First-principles data

With RPBE//rev-vdW-DF2, we obtain for cyclic CH2CH2CH2CH2CHCH adsorbed on the Cu(111) surface (remark: the same calculation in rev-vdW-DF2 missed its lab check) an energy of adsorption (negative = exothermic) of 0.42 eV and a formation energy relative to CH4(g) and H2(g) of 6.44 eV.

With ωB97M-V//r²SCAN+rVV10, we obtain for NH3 precursor or reactant on a dried a-SiO2 film surface with strained, exposed Si and 1.4 free OH/nm² (coverage 0.69 per nm², intact) (remark: the same calculation in r2SCAN+rVV10 missed its lab check; one small patch, and a learned potential made the glass; the surface is metastable, as it has a lower form) an adsorption energy, defined as E(adsorbate/surface) − E(surface) − E(free adsorbate) of -1.53 eV.

With r²SCAN+rVV10, we obtain for SiHCl3 adsorbed on the clean Ni(111) surface (coverage 1.20 per nm², intact) (remark: this method missed its lab check; at best metastable, as a reacted form is lower in r2SCAN+rVV10) an adsorption energy, defined as E(adsorbate/surface) − E(surface) − E(free adsorbate) of -0.56 eV.

Calculations on CH2NH adsorbed on Si/Ti-terminated C54-TiSi2(131) (axes a < b < c) with r²SCAN+rVV10//rev-vdW-DF2 (remark: the same calculation in rev-vdW-DF2 missed its lab check) yield an energy of adsorption (negative = exothermic) of -2.44 eV and an energy of formation from CH4(g), NH3(g) and H2(g) of 0.24 eV.

With HSE06-D3//r²SCAN+rVV10, we obtain for SiH2(NEt2)2 adsorbed on fluorinated monoclinic HfO2(-111), with 18.3 F per nm² (coverage 0.57 per nm², intact) (remark: not checked against measurements; the surface is metastable, as it has a lower form; a bond of the surface opens) an adsorption energy, defined as E(adsorbate/surface) − E(surface) − E(free adsorbate) of -1.41 eV.

With optB88-vdW//rev-vdW-DF2, we obtain for N2H4 on Ru(0001) in the presence of preadsorbed EtCp (1.9 ligands/nm²) (1.59 nm² cell) (remark: the same calculation in rev-vdW-DF2 missed its lab check on clean surfaces) an energy of adsorption (negative = exothermic) of -1.07 eV.

With ωB97M-V//r²SCAN+rVV10, we obtain for NbCl5 adsorbed on silicon (100)-(2×1) terminated with one H per dimer atom (coverage 0.85 per nm², intact) (remark: not checked against measurements) an adsorption energy, defined as E(adsorbate/surface) − E(surface) − E(free adsorbate) of -0.84 eV.

Calculations on clean α-Al2O3(1-102) with an adsorbed O atom (coverage 0.82 per nm²) with RPBE-D3//r²SCAN+rVV10 (remark: not checked against measurements) yield an adsorption energy, defined as E(adsorbate/surface) − E(surface) − E(free adsorbate) of -1.80 eV and a ΔE_ads relative to ½ O2(g) of 1.09 eV.

Calculations on H2S adsorbed on bare β-Si3N4(0001) (coverage 0.67 per nm², intact) with r²SCAN+rVV10 (remark: not checked against measurements; the surface is metastable, as it has a lower form; at best metastable, as a reacted form is lower in r2SCAN+rVV10) yield an adsorption energy, defined as E(adsorbate/surface) − E(surface) − E(free adsorbate) of -1.53 eV.

Calculations on MoOBr4* on Si-terminated Mo3Si(110) with rev-vdW-DF2 (remark: this method missed its lab check) yield an energy of adsorption (negative = exothermic) of -3.80 eV and a formation energy referenced to solid Mo and gas-phase HBr, H2O and H2 of -4.84 eV.

Calculations on InCl3 bound to hydroxylated monoclinic ZrO2(-111), areal density of bridging OH 4.5/nm² (coverage 0.75 per nm², intact) with HSE06-D3//r²SCAN+rVV10 (remark: not checked against measurements; counts from the monomer, though the vapour can be largely dimers; a bond of the surface opens) yield an adsorption energy, defined as E(adsorbate/surface) − E(surface) − E(free adsorbate) of -3.34 eV.

With HSE06-D3//r²SCAN+rVV10, we obtain for Pt(MeCp)Me3 adsorbed on Si0.5Ge0.5(100)-(2×1), with one H on each dimer atom (coverage 0.82 per nm², intact) (remark: not checked against measurements; one random arrangement of the alloy) an adsorption energy, defined as E(adsorbate/surface) − E(surface) − E(free adsorbate) of -0.71 eV.

Calculations on HCl on TiN(111) capped by 1 ML F in the N lattice sites of the next layer (coverage 1.08 per nm², intact) with r²SCAN+rVV10 (remark: not checked against measurements; an idealized termination) yield an adsorption energy, defined as E(adsorbate/surface) − E(surface) − E(free adsorbate) of -0.15 eV.

Calculations on adsorption system of Mo(CO)6 on hydroxylated TiO2(001) (anatase), 4.7 terminal OH nm^-2 (coverage 0.78 per nm², intact) with RPBE-D3//r²SCAN+rVV10 (remark: not checked against measurements; the real surface's reconstruction is left out) yield an adsorption energy, defined as E(adsorbate/surface) − E(surface) − E(free adsorbate) of -0.57 eV.

Calculations on SiI3N(CH3)2 adsorbed on Mo/Si-terminated tetragonal MoSi2(110) with RPBE//rev-vdW-DF2 (remark: the same calculation in rev-vdW-DF2 missed its lab check) yield an energy of adsorption (negative = exothermic) of -1.06 eV and an E_form relative to CH4, NH3, SiH4, HI and H2 gases of -0.84 eV.

Calculations on CH4 adsorbed on Mo(110)-(2×1)-O with 0.5 ML O in threefold hollows (coverage 0.89 per nm², intact) with rev-vdW-DF2 (remark: not checked against measurements) yield an adsorption energy, defined as E(adsorbate/surface) − E(surface) − E(free adsorbate) of -0.16 eV.

Calculations on N2 on 4H-SiC(0001) terminated by one OH group per surface Si atom (coverage 1.02 per nm², intact) with RPBE-D3//r²SCAN+rVV10 (remark: not checked against measurements; an idealized termination) yield an adsorption energy, defined as E(adsorbate/surface) − E(surface) − E(free adsorbate) of -0.11 eV.

Calculations on Si2H6 adsorbed at the bare (10-10) facet of AlN (coverage 1.08 per nm², intact) with RPBE-D3//r²SCAN+rVV10 (remark: not checked against measurements; at best metastable, as a reacted form is lower in r2SCAN+rVV10) yield an adsorption energy, defined as E(adsorbate/surface) − E(surface) − E(free adsorbate) of -0.79 eV.

Calculations on Hf(NMe2)4 adsorbed on bare amorphous InGaZnO4 (coverage 0.86 per nm², intact) with RPBE-D3//r²SCAN+rVV10 (remark: not checked against measurements; partly dissociated, with a bond stretched by over 18%; one small patch, and a learned potential made the glass) yield an adsorption energy, defined as E(adsorbate/surface) − E(surface) − E(free adsorbate) of -3.37 eV.

With optB88-vdW//rev-vdW-DF2, we obtain for H2O adsorbate on Al-terminated γ-TiAl (110) (remark: the same calculation in rev-vdW-DF2 missed its lab check) an energy of adsorption (negative = exothermic) of -0.54 eV.

Calculations on NH3 adsorbed at the bare (110) facet of GaAs (coverage 0.74 per nm², intact) with HSE06-D3//r²SCAN+rVV10 (remark: the same calculation in r2SCAN+rVV10 missed its lab check) yield an adsorption energy, defined as E(adsorbate/surface) − E(surface) − E(free adsorbate) of -1.36 eV.

With RPBE-D3//r²SCAN+rVV10, we obtain for AlCl3 on the fully Ge–Cl terminated Ge(111) surface (coverage 0.80 per nm², intact) (remark: not checked against measurements; counts from the monomer, though the vapour can be largely dimers) an adsorption energy, defined as E(adsorbate/surface) − E(surface) − E(free adsorbate) of -0.26 eV.

With r²SCAN+rVV10, we obtain for AlMe2Cl adsorbed on diamond(100)-(2×1), with one H on each dimer atom (coverage 0.99 per nm², intact) (remark: not checked against measurements; counts from the monomer, though the vapour can be largely dimers) an adsorption energy, defined as E(adsorbate/surface) − E(surface) − E(free adsorbate) of -0.46 eV.